Calculated properties

According to LAK on r²SCAN geometries, a Ga atom (bonded to 4 O; 3.45 Å from the defect) at an O vacancy holding two H (charge +2; as one H on metal and a hydroxyl; the missing O was bonded to 2 Ga and 1 Zn; nearest metals Ga at 1.8 Å, Zn at 1.9 Å, Ga at 2.4 Å, In at 2.8 Å and Zn at 3.6 Å) in non-crystalline InGaZnO4 formed by cooling at 270 kelvin per picosecond (remark: such values missed their lab check; a learned potential made the glass; includes a lasting rearrangement of the glass) has a quadrupole coupling C_Q of ⁷¹Ga of -23.1 MHz. At the r²SCAN+SOC + Boltzmann transport with a constant mean free path level, antifluorite Ir2P (structure optimized with r2SCAN) (remark: the same calculation in r2SCAN missed its lab check; the lattice has imaginary phonons at 295 K in one or more functionals) shows an ordinary weak-field Hall coefficient at 295 K (negative if electron-like) of 2.33 ×10⁻¹⁰ m³/C. At the ωB97M-V//ωB97X-D3(BJ) level, gas-phase elimination of an atomic hydrogen anion from SrH2⁻ to leave SrH (remark: not checked against measurements) shows a dissociation energy at 0 K of 2.30 eV. At the B2GP-PLYP-D3(BJ)//ωB97X-D3(BJ) level, the gas-phase dissociative ionization e⁻ + TeH(NMe2) → Te(NMe2) + H⁺ + 2 e⁻ (remark: not checked against measurements) shows a thermochemical threshold energy at 0 K of 15.98 eV. According to rev-vdW-DF2 on r²SCAN+rVV10 geometries, one magnesium atom on free-standing monolayer 1H-WSe2 with oxygen in place of one selenium of the upper face (remark: not checked against measurements) has a barrier to pass through the sheet from where it lands (from above) of 4.67 eV and a barrier to pass through the sheet from where it lands (from below) of 4.12 eV. According to transition-state theory on ωB97M-V//PBE0-D3(BJ) with Lindemann falloff, the gas-phase reaction Mo(CH2CHCH2)4 → Mo(CH2CHCH2)2(CH2CHCH) + CH3CHCH2 (remark: this method missed its lab check on main-group rates) has a log10 of the rate constant in s⁻¹ (300 °C, in 100 Pa of N2) of -7.3. According to HSE06 on r²SCAN geometries, an O atom (neighbours In at 2.09 Å (which has 6 O), In at 2.09 Å (4 O), In at 2.10 Å (6 O); 2.4 Å from the defect) at interstitial H (charge -1; as H on metal; nearest metals Ga at 1.7 Å, Ga at 1.8 Å, In at 2.7 Å, Zn at 3.0 Å and Ga at 3.3 Å) in amorphous In-Ga-Zn oxide (In:Ga:Zn = 2:1:2) (remark: such values missed their lab check; a learned potential made the glass; usually not the lowest form at this charge) has a quadrupole coupling C_Q of ¹⁷O of 5.81 MHz and a field-gradient asymmetry η of 0.55. According to r²SCAN+rVV10//rev-vdW-DF2, CsCl-type RuSi(110) slab with Ru/Si termination and a NH adsorbate layer (surface cell area 0.97 nm²) (remark: not checked against measurements; lies above a mixture of thinner and denser layers in rev-vdW-DF2) has a mean formation energy per adsorbate (6.2 per nm², against NH3(g) and H2(g)) of -0.06 eV and a mean formation energy per adsorbate (8.2 per nm², against NH3(g) and H2(g)) of -0.06 eV. According to HSE06 on r²SCAN+rVV10 geometries, a free-standing (110) slab of tetragonal (P42/nmc) HfO2 with 2 cation layers (indexed in a 3.6 × 3.6 × 5.2 Å basis, double-sided H2O adsorption, 2 per side per 26 Å² cell) (remark: not checked against measurements; sensitive to the arrangement of H) has a magnitude of the difference between its faces' vacuum levels of 0.01 eV. At the HSE06 level, Zn replacing As in As2Se3 (C2/m) (4i site, CN = 6 (Se), mean d = 2.68 Å) (remark: this method missed its lab check) shows a highest stable charge of 0.00 e and a lowest stable charge of -1 e. According to r2SCAN, the Ta-Cl pair (Ta on Cu's site and Cl on Cu's site) in Cu (Fm-3m) (108-site supercell, 4.96 Å apart, on lattice sites 5.05 Å apart, sharing 1 host neighbour) has a shortest Cl-Cu distance of 2.43 Å and a displacement of Cl off the lattice site of 0.10 Å. At the ωB97M-V//ωB97X-D3(BJ) level, gaseous Nb(NtBu) (name: (tert-butylimido)niobium) shows a change in the cation's energy on relaxing from the neutral's geometry of -0.04 eV and a change in the anion's energy on relaxing from the neutral's geometry of -0.02 eV. According to r²SCAN+rVV10, a (110) superlattice of rock-salt SrO and BaO (1 and 1 cation planes in turn, stress-free, space group P4mm) (remark: not checked against measurements) has a mean bond length of Sr of 2.674 Å, a shortest bond of Sr of 2.630 Å, an effective coordination number of Sr of 6, a largest displacement of Sr from its ideal site of 0.03 Å, a mean bond length of Ba of 2.676 Å and a shortest bond of Ba of 2.669 Å. According to transition-state theory on HSE06-D3(BJ)//r²SCAN+rVV10, the reaction [C2F3O2]* + HfCl4 → Cl* + [C2F3O2]HfCl3 at a full inhibitor layer of CF3COOH (bound by CF3COOH + NH2* → C2O2F3* + NH3; 3.4 per nm²) on a-Si3N4 with an areal density of 4.3 per nm² for NH2 and 4.3 per nm² for NH (A = 1.16 nm², P = 10 Pa) (remark: not checked against measurements; its edge-sharing tetrahedra may be unusually reactive; one patch of a glass that a learned potential made; the slab has a lower form; with estimated vibrations) has a log10 of the net rate per site in s⁻¹, ignoring competing reactions (150 °C) of -13.9, a log10 of the net rate per site in s⁻¹, ignoring competing reactions (250 °C) of -11.6 and a log10 of the net rate per site in s⁻¹, ignoring competing reactions (350 °C) of -10.0. At the BEEF-vdW on rev-vdW-DF2 geometries level, an ordered monolayer of the thiol C4H10S (R-SH → RS* + H*, R = butyl, H* on a surface anion) on TiO2(101) (anatase, clean surface) (packing density 2.58 molecules/nm², 1 per supercell) (remark: not checked against measurements; protons moved, so the layer isn't quite the equation's product) shows a reaction energy per molecule (from the uncoated surface and the gas, negative if favourable) of -0.82 eV. At the r2SCAN level, P replacing O in α-quartz SiO2 (spin state with total moment 2 μB for defect charge +1 and 1 μB for defect charge 0) (remark: the spin is unsure) shows a mass-weighted displacement ΔQ between the charge states (+1/0) of 2.72 amu^½ Å and a largest displacement of an atom between the charge states (+1/0) of 0.22 Å. At the r2SCAN level, the complex formed by the Zr vacancy and W replacing Hf in ordered Hf0.5Zr0.5O2 (Pc) (ordered alloy, ground-state structure in each charge state) (remark: its two charges lie on unlike sites or axes; not checked against measurements) shows a transition level above valence band (-3/-4) of 3.76 eV, a pressure coefficient of the transition level's height above the valence band (-3/-4) of 15 meV/GPa and a pressure coefficient of the transition level's depth below the conduction band (-3/-4) of -2 meV/GPa. According to r²SCAN with semicore states, an In atom (bonded to 5 O at 2.07 to 2.20 Å) in amorphous In-Zn oxide (In:Zn = 1:3) (defect-free, quenched sample 1) (remark: such values missed their lab check, which had only other elements; a learned potential made the glass) has a quadrupole coupling C_Q of ¹¹⁵In of 204 MHz. When Si (Fd-3m) is measured, the defect level below the conduction band is 0.26 eV (for K, donor). According to G0W0@r²SCAN + r²SCAN relaxation energies, substitutional K in diamond cubic Si (remark: not converged with the cell's size; not checked against measurements) has a transition level above valence band (+1/0) of 0.62 eV and a transition level above valence band (0/-1) of 1.07 eV. At the ωB97M-V//ωB97X-D3(BJ) level, the gas-phase dissociation AlCl3(PMe3) → AlCl2(PMe3) + Cl (remark: not checked against measurements) shows a bond dissociation energy at 0 K of 5.39 eV. At the r²SCAN+rVV10 level, the reaction MoOF4 → MoOF3* + F* at a full inhibitor layer of acetylacetone (enol) (bound by Hacac + OH* → C5H7O2* + H2O; 3.6 per nm²), less one molecule per cell, on amorphous Al2O3 with 7.2 OH per nm² (1.11 nm² cell) (remark: not checked against measurements; from a constrained structure, not a true saddle; one patch of a glass that a learned potential made; the slab has a lower form; the true top may be higher) shows a transition-state energy (relative to the separated reactants) of -0.97 eV, an activation barrier (from the adsorbed state) of 0.32 eV and a shift of the transition-state energy by the inhibitor (inhibited less uninhibited surface, each at its best site) of -0.28 eV. According to ωB97X-D3(BJ), the reactant complex of the gas-phase reaction Hf(N(CH3)2)3Cp + Si(OH)(NH2)3 → Hf(OSi(NH2)3)(N(CH3)2)2Cp + HN(CH3)2 (singlet; second reactant: a molecular model of a silanol on nitride; surface modeled: silicon nitride) has a H-N distance (bond that the reaction forms) of 1.85 Å and a H-N Mayer bond order (bond that the reaction forms) of 0.07. At the r²SCAN+rVV10 level, Y-doped polar orthorhombic HfO2 (Pca2₁) with Y on 6.25% of cation sites and charge-compensating vacancies on 1.56% of O sites ((001) film, εxx = εyy = -3%, single SQS cell (Hf30Y2O63)) (remark: not checked against measurements) shows a mean static permittivity (at fixed strain) of 19.4, a static permittivity normal to the film (at fixed strain) of 21.6, a mean optical permittivity of 4.70, a static permittivity along the long axis a (at fixed strain) of 17.0, a static permittivity along b (at fixed strain) of 19.7 and a static permittivity along the polar axis c (at fixed strain) of 21.6. At the PBEsol level, an individual W ad-atom on W(110) whose topmost layer has one in four atoms replaced by Pb (remark: not checked against measurements; the adatom is metastable, as it's lower once it enters or rearranges the surface; it may sink or react before it hops; the added element's arrangement is assumed) shows a hopping diffusion barrier in the easiest direction of 2.206 eV and a barrier for exchange with a surface atom of 1.750 eV.